| Compound | Symmetry | System | Functional | Remark | Result |
|---|---|---|---|---|---|
| TaN | P-6m2 | dissolved Y, rich limits set by the pure elements or spontaneous vacancies, ignoring other compounds | RPBE on r²SCAN geometries | the same calculation in r2SCAN missed its lab check | equilibrium Ea for Ta-vacancy-assisted diffusion from the ground-state site, Ta-rich 5.86 eV; equilibrium activation energy Q for diffusion via Ta vacancies in the N-rich limit, measured from its lowest-energy site 3.98 eV |
| tantalum carbide | Fm-3m, no. 225 | Sb in solid solution, rich limits set by the pure elements or spontaneous vacancies, ignoring other compounds | optB86b-vdW on r²SCAN geometries | the same calculation in r2SCAN missed its lab check | equilibrium Ea for Ta-vacancy-assisted diffusion from the ground-state site, Ta-rich 8.19 eV; equilibrium activation energy Q for diffusion via Ta vacancies in the C-rich limit, measured from its lowest-energy site 7.59 eV |
| tantalum hemicarbide | P-3m1, no. 164 | Zn in solid solution, rich limits set by the pure elements or spontaneous vacancies, ignoring other compounds | DFT-r2SCAN | this method missed its lab check | equilibrium Ea for Ta-vacancy-assisted diffusion from the ground-state site, Ta-rich 8.28 eV; equilibrium activation energy Q for diffusion via Ta vacancies in the C-rich limit, measured from its lowest-energy site 7.19 eV |